{"formula": "trigonal BiSeI", "sg": "P3m1", "xc": "an optimally tuned hybrid (PBE-based)", "tuned share of exact exchange at short range [%]": 26.7, "spread of the Wannier function that it's tuned on [Å²]": 3.73}
{"formula": "tetragonal Li2EuGeS4", "sg": "I-42m", "xc": "r2SCAN+U, with Eu²⁺ and U = 5 eV", "position of the lowest empty 4f level by r2SCAN+U [eV]": 10.7, "position of the highest filled 4f level by r2SCAN+U [eV]": 0.2}
{"formula": "orthorhombic SnF4", "sg": "Ccce", "xc": "r2SCAN+rVV10", "density [g/cm³]": 5.58, "cohesive energy [eV/atom]": 4.02, "expt.": "SnF4 (I4/mmm): density 4.78 g/cm³ (292 K), cohesive energy 3.69 eV per atom (heats of formation)"}
{"formula": "orthorhombic Sr3Fe2O4F4", "sg": "Imm2", "xc": "r2SCAN+U", "density [g/cm³]": 4.93, "energy above competing phases [meV/atom]": 153}
{"formula": "tetragonal KLaTcO4", "sg": "P4/nmm", "xc": "r2SCAN", "energy of formation [eV per atom]": -2.39}
{"formula": "Ti2Sb", "sg": "I4/mmm", "case": "(001) surface", "xc": "r2SCAN", "surface energy [J/m²]": 0.96}
{"formula": "monoclinic NaCr2O4", "sg": "P21/m", "xc": "r2SCAN+U", "remark": "the magnetic order is undecided", "largest atomic moment [μB]": 2.14, "magnetisation [T]": 0.71, "size of the spin polarisation at Fermi level [%]": 100, "lead of parallel spins over the best other order [meV per magnetic atom]": 1}
{"formula": "Ca3SiI2", "sg": "P-3m1", "xc": "HSE06", "computed band gap [eV]": 0.00}